## Al₂PSb in P3m1, +3% (0001) biaxial strain, out-of-plane dimension fixed
r²SCAN results
remark: without LO-TO splitting
highest optical phonon frequency at Γ: 397 cm^-1

## CdHfO₃ (cadmium hafnate) in Cmcm
MACE-MPA-0 (machine-learned potential) results
remark: without LO-TO splitting
highest optical phonon frequency at Γ: 677 cm^-1

## LaIr in R3̄m
r²SCAN results
remark: without LO-TO splitting
highest optical phonon frequency at Γ: 203 cm^-1

## rutile stannic oxide in P4₂/mnm, -1.2% strain applied along the [100] axis
r²SCAN results
remark: without LO-TO splitting
highest optical phonon frequency at Γ: 767 cm^-1
experiment: unstrained SnO2 (rutile, P42/mnm): highest zone-centre phonon = 782 cm⁻¹ (single crystal, B2g)

## PdAu₂In in P4/mmm
PET-OMAD-S (machine-learned potential) results
remark: without LO-TO splitting
highest optical phonon frequency at Γ: 162 cm^-1

## Au₂HgGeTe₄ in I4̄2m
MACE-MPA-0 (machine-learned potential) results
remark: without LO-TO splitting
highest optical phonon frequency at Γ: 160 cm^-1

## Cs₂CaZn₂Se₃S in Cm, cell parameters taken from Cs₂SrZn₂Se₃S
r²SCAN results
remark: without LO-TO splitting
highest optical phonon frequency at Γ: 241 cm^-1

## La₂PSb in P4/mmm
GGA-PBEsol results
remark: without LO-TO splitting
highest optical phonon frequency at Γ: 168 cm^-1